{"compound": "amorphous Al2O3 on amorphous InGa3Zn2O8", "system": "Ga atom (bonded to 5 O at 1.85 to 2.29 Å; bonded to the added O; 1.4 Å into the amorphous InGa3Zn2O8 from the interface) at interstitial O (charge -2; 0.8 Å into the amorphous InGa3Zn2O8 from the interface) in a stack", "method": "DFT-HSE06", "remark": "one small model of the interface; includes a wider rearrangement of the stack; atoms move off their sites", "q_IAO(Ga) in the ground state [e]": 1.08}
{"compound": "SiO2 on the polar faces of GaN", "system": "Ga atom (bonded to 3 N at 1.98 to 2.02 Å; 3.0 Å from the defect's centre; 0.6 Å into the GaN from the interface at the Ga face (0001) of GaN) at an O vacancy with added F (charge 0; spin moment 1 μB; 1.0 Å into the amorphous SiO2 from the interface at the Ga face (0001) of GaN) in a stack", "method": "DFT-HSE06", "remark": "one small model of the interface", "q_IAO(Ga) in the ground state [e]": 0.59}